Simulation summary

Calculations on a neutral cesium-site vacancy (16-fold site) in Cs₄Cu₂SbBi [Amm2, no. 38] (32-atom cell) with HSE06 yield a calculated largest gap near EF of 1.351 eV, a calculated E_gap (HOMO-LUMO) of 0.000 eV, a net μ_spin per cell of 1 Bohr magnetons and a maximum spin magnetic moment on a single atom of 0.096 Bohr magnetons. Calculations on Sb substituting for S in AgBiSF2 [Cmcm] (1 in 6) with PBEsol yield a calculated largest gap near EF of 0.958 eV and a calculated E_gap (HOMO-LUMO) of 0.232 eV.